Calculated properties

1T-ZrTe2 (space group P-3m1), +2.4% shear strain between [11-20] and [1-100] / r²SCAN+D3(BJ) / average nearest-neighbour interatomic distance 2.893 Å / min. Zr–1NN distance 2.893 Å / longest Zr–neighbour distance in the first coordination sphere 2.912 Å
CoPdPt2 (space group P4/mmm), spins up-up-down-down / DFT (PBEsol) / average nearest-neighbour interatomic distance 2.622 Å
CP4Si2 (space group Aea2), +3.6% shear strain between [010] and [100] / hybrid DFT (HSE06) / average nearest-neighbour interatomic distance 1.988 Å / min. C–1NN distance 1.625 Å / longest C–neighbour distance in the first coordination sphere 1.628 Å
CrV8 (space group I4/mmm), on the lattice of Ti8Cr / DFT (r2SCAN) / average nearest-neighbour interatomic distance 2.721 Å / mean V-site bond distance (CN = 14) 2.975 Å
BiPbPd6 (space group P4/mmm), on the lattice of TiPd6Bi / DFT (r2SCAN) / average nearest-neighbour interatomic distance 2.827 Å / mean Pb-site bond distance (CN = 12) 2.827 Å
inverse perovskite GeOSr3 (space group Pnma), +2.4% uniaxial strain along [010], other dimensions held / DFT (r2SCAN) / average nearest-neighbour interatomic distance 2.709 Å / min. Sr–1NN distance 2.570 Å / longest Sr–neighbour distance in the first coordination sphere 2.629 Å
BiCu3InSn3 (space group Pmm2), on the lattice of Au3InSn3Bi / DFT (PBEsol) (remark: doubtful: a control may not isolate what it is meant to, or may not be quite as described) / average nearest-neighbour interatomic distance 2.679 Å / mean Cu-site bond distance (CN = 6) 2.805 Å
Ba2CuO6W (space group I4/mmm), +2% biaxial strain in the (001) plane, other dimensions held / DFT (r2SCAN) / average nearest-neighbour interatomic distance 2.133 Å / min. Cu–1NN distance 2.050 Å / longest Cu–neighbour distance in the first coordination sphere 2.050 Å
SSeW (space group P3m1), +1.5% biaxial strain in the (0001) plane, other dimensions held / HSE06+D3 / average nearest-neighbour interatomic distance 2.458 Å / min. S–1NN distance 2.409 Å / longest S–neighbour distance in the first coordination sphere 2.416 Å
Rh2ScTe2Yb (space group P-4m2), +1% biaxial strain in the (001) plane, other dimensions held / DFT (r2SCAN) / average nearest-neighbour interatomic distance 2.753 Å / min. Rh–1NN distance 2.702 Å / longest Rh–neighbour distance in the first coordination sphere 2.856 Å
Nb15Co (space group Cmmm), +1.6% uniaxial strain along [010], other dimensions held / DFT (r2SCAN) / average nearest-neighbour interatomic distance 2.783 Å / min. Nb–1NN distance 2.727 Å / longest Nb–neighbour distance in the first coordination sphere 3.363 Å
RuZn (space group P4/mmm), on the lattice of FeZn / DFT (PBEsol) / average nearest-neighbour interatomic distance 2.531 Å / mean Ru-site bond distance (CN = 12) 2.578 Å
W2S3Se (space group R3m), -3.6% biaxial strain in the (0001) plane, other dimensions held / r²SCAN+D3(BJ) / average nearest-neighbour interatomic distance 2.402 Å / min. Se–1NN distance 2.497 Å / longest Se–neighbour distance in the first coordination sphere 2.498 Å
GdGe2Mg4Ni (space group R-3m), on the lattice of GdNiAl4Ge2 / DFT (PBEsol) / average nearest-neighbour interatomic distance 2.563 Å / average Mg-site bond length (first coordination sphere) 2.710 Å
Ga7As6Sb (space group R3m), on the lattice of Ga7P6Sb / DFT (r2SCAN) / average nearest-neighbour interatomic distance 2.386 Å / mean As-site bond distance (CN = 4) 2.388 Å
HfHg3Zr2 (space group I4/mmm), on the lattice of HfZr2Zn3 / DFT (r2SCAN) / average nearest-neighbour interatomic distance 2.856 Å / mean Hg-site bond distance (CN = 8) 2.865 Å
ordered Mn3Al0.5Ga0.5 (space group P-4m2), on the lattice of V6AlGa / DFT (r2SCAN) / average nearest-neighbour interatomic distance 2.456 Å / average Mn-site bond length (first coordination sphere) 2.771 Å
HgMg2S4Zn (space group I-42m), +2.25% shear strain between [100] and [001] / hybrid DFT (HSE06) / average nearest-neighbour interatomic distance 2.403 Å / min. Hg–1NN distance 2.565 Å / longest Hg–neighbour distance in the first coordination sphere 2.566 Å
Mo2Ru3 (space group P3m1), +1.5% uniaxial strain along [0001], other dimensions held / DFT (r2SCAN) / average nearest-neighbour interatomic distance 2.703 Å / min. Mo–1NN distance 2.698 Å / longest Mo–neighbour distance in the first coordination sphere 2.987 Å
RnF3 (space group P21/c), on the lattice of XeF3 / r²SCAN+D3(BJ) / average nearest-neighbour interatomic distance 2.060 Å / average Rn-site bond length (first coordination sphere) 2.058 Å
Ge3Pd2Zr (space group I4/mmm), on the lattice of ZrNi2Ge3 / DFT (r2SCAN) / average nearest-neighbour interatomic distance 2.404 Å / average Pd-site bond length (first coordination sphere) 2.335 Å
Fe3O9ScSr2 (space group P-3m1), on the lattice of Sr2LaFe3O9 / DFT (r2SCAN) / average nearest-neighbour interatomic distance 2.070 Å / mean Sc-site bond distance (CN = 12) 2.666 Å
scheelite-type scandium vanadate, +1% biaxial strain in the (001) plane, other dimensions held / hybrid DFT (HSE06) / average nearest-neighbour interatomic distance 1.805 Å / min. V–1NN distance 1.721 Å / longest V–neighbour distance in the first coordination sphere 1.721 Å
YF3 (yttrium fluoride) (space group P63/mmc), on the lattice of PuF3 / DFT (PBEsol) / average nearest-neighbour interatomic distance 2.312 Å / mean Y-site bond distance (CN = 11) 2.512 Å